Simulation summary

Formula; Space group; System; Theory; Remark; Result; experiment
B1 CdO(110) slab; -; 11.7 Å thick film; HSE; -; electron affinity 5.15 eV; -
LiZnP; F-43m; Mg substituting for Li, 1 in 16; PET-OMat-S (machine-learned potential); -; substitution energy 0.82 eV; -
LaScH4; R-3m; neutral Sc vacancy, 24-atom cell; DFT-LDA; -; density of states within about 0.4 eV of the Fermi level 0.250 states/eV per atom; -
WSSe; Pm; sheet, 4 layers; r2SCAN+D3(BJ)-ATM; doubtful; ionization potential 4.48 eV; -
t-HfO2; -; -; PBE0@PBE; -; calculated smallest direct gap 7.332 eV; HfO2 (phase not stated): smallest direct gap 5.9 eV
Ba3 P2 S1 Zn1; P4/mmm; -; SevenNet-0 (machine-learned potential); -; volume 34.0 Å³ per atom; -
Ge2 Ni1 Pt1(010) slab; P21/m; 7.2 Å thick film; GGA-PBE; -; work function 4.65 eV; -
GeSi5N8; Pm; neutral Si vacancy (site 2 of 5), 28-atom cell; GGA-PBE; doubtful; "net spin moment of the cell 4 μB; largest spin moment on one atom 0.589 μB"; -
gudmundite (FeSbS); -; -; GGA-PBE; doubtful: it includes the strain energy of another functional's geometry; energy of formation -0.35 eV per atom; -
Mg1 O3 Ti1(100) slab; C2/m; 6.3 Å thick film; PBE+U; doubtful: it includes the strain energy of another functional's geometry; surface energy 0.33 J/m²; -
chalcopyrite AgGaS2; I-42d; (110) surface, 4.1 Å film; PBE0@PBE; -; calculated band gap 4.41 eV; bulk AgGaS2 (chalcopyrite, I-42d): band gap 2.7 eV (298 K)
Ge2 Rh1 Te6 V1; -; nanosheet; optB88-vdW; doubtful; "density of states within about 0.4 eV of the Fermi level 0.382 states/eV per atom; spin polarisation near the Fermi level 75.37 %"; -
4H-SiC(10-10) slab; P63mc; H-capped slab of thickness 8.0 Å; HSE06@PBE; -; calculated smallest direct gap 3.785 eV; bulk SiC (cubic, F-43m): smallest direct gap 6.0 eV (300 K)
Ni1 Si1; Pmmn; Al_{Si} center, doped with 25% aluminum; LDA (VWN); -; density of states within about 0.4 eV of the Fermi level 0.214 states/eV per atom; -
Al1 Ga1 N6 Sc4; C2/m; -; DFT-LDA; doubtful: it includes the strain energy of another functional's geometry; energy of formation -2.06 eV per atom; -
C3 Ta2 Zr1; P-3m1; H_{i}^{0} center, 24-atom supercell, referenced to the pure elements; SevenNet-l3i5 (machine-learned potential); -; defect formation energy 1.70 eV; -
CaCuP; P63/mmc; (11-20) surface, 8.0 Å film; PET-MAD-S 1.6 (machine-learned potential); -; surface energy 1.26 J/m²; -
S4 Sn1 Ta1; P2/m; -; PBE+D3(BJ); -; energy of formation -0.81 eV per atom; -
GeSSe; P2/m; -; PBE+D3(BJ); doubtful; density of states within about 0.2 eV of the Fermi level 0.122 states/eV per atom; -
Ga3 Pt2; P-3m1; Sn_{Ga} center (11-fold site), doped with 11.1% tin; GGA-PBEsol; -; density of states within about 0.4 eV of the Fermi level 0.213 states/eV per atom; -
Ge1 Si2 Sn3(010) slab; Imm2; H-capped slab of thickness 8.6 Å; revPBE; -; electron affinity 3.80 eV; -
Hg4Se3S; P-43m; -; Stillinger-Weber (force field); -; elastic Debye temperature 173.9 K; -
Ge2 W1; I4/mmm; v_{Ge}^{0} center, simulation box of 27 atoms; GGA-PBEsol; -; "mean outward shift of the defect site's first shell of neighbours -0.035 Å; largest shift of a host atom 0.335 Å"; -
Bi4Sb4S6TeSe5; Pm; -; PET-OMat-S+D3(BJ) (machine-learned potential); -; "shear modulus (Hill average) 17.05 GPa; Young's modulus (Hill average) 43.53 GPa; highest zone-centre vibration of the computed cell 250.6 cm⁻¹; energy of mixing from Bi2Sb2S3Se3 and Bi2Sb2S3Te3 in the Cm structure 7.244 meV/atom; Poisson's ratio (Hill average) 0.276"; -
V1 W2; -; (001)-cut slab, thickness ≈ 13 Å, indexed as {110} in the underlying cubic cell, Cr substituted for the outermost W; GGA-PBEsol; -; density of states within about 0.2 eV of the Fermi level 0.890 states/eV per atom; -
Co1 Pt1 Si2(010) slab; Pmc21; 11.8 Å thick film; GGA-PBEsol; -; density of states within about 0.2 eV of the Fermi level 0.309 states/eV per atom; -
C1 Ca1 F1 K1 O3(11-20) slab; P-6m2; 10.3 Å thick film; HSE06@PBE; -; ionization potential 7.09 eV; -
Si5C4Ge; I-4m2; -; GGA-PBEsol; -; density of states within about 0.4 eV of the Fermi level 0.148 states/eV per atom; -
Al3 Cu1; P-3m1; -; optB88-vdW; -; density of states within about 0.4 eV of the Fermi level 0.336 states/eV per atom; -
O1 Zn1(110) slab; F-43m; 6.4 Å thick film; PBE0@PBE; -; calculated band gap 3.76 eV; bulk O1 Zn1 (zinc blende, F-43m): band gap 3.27 eV
1T-SnSSe; -; nanosheet, 1 ML; PBEsol+D3; doubtful; ionization potential 6.61 eV; -
Ga1 In1 Se2; P63mc; -; HSE06@PBE; -; calculated band gap 1.06 eV; -